Computed values

Formula; Symmetry; Case; Theory; Surface formation energy [J/m^2]; lab value
AgLaF4 (10-10) surface; P-6; -; r2SCAN meta-GGA; 0.59; -
Ni5Cu7; P-3m1; (01-13) surface; r2SCAN meta-GGA; 1.86; -
ZnTc2Ti3 (001) surface; P4/mmm; -; r2SCAN meta-GGA; 1.76; -
bornhardtite (tricobalt tetraselenide); -; (210) surface plane; r2SCAN meta-GGA; 0.87; -
Ni3Si4; R-3m; (10-14) surface, no spin; r2SCAN meta-GGA; 1.40; -
Zr5BN4 (101) surface; C2/m; -; r2SCAN meta-GGA; 1.62; -
wolfram (110) surface; Im-3m; -; r2SCAN meta-GGA; 3.54; W (Im-3m): mean surface energy = 2.9 J/m² (crystal-vapour)
ReSc3O (100) surface; Pm-3m; -; r2SCAN meta-GGA; 1.46; -
AgSr2Ge3 (110) surface; Fmmm; -; r2SCAN meta-GGA; 0.78; -
NbMoB; Cmcm; (111) surface; r2SCAN meta-GGA; 3.03; -
V2B3 (170) surface; Cmcm; -; r2SCAN meta-GGA; 3.01; -
Ba4NaB10O18ClF2 (011) surface; P2_1/c; -; r2SCAN meta-GGA; 0.69; -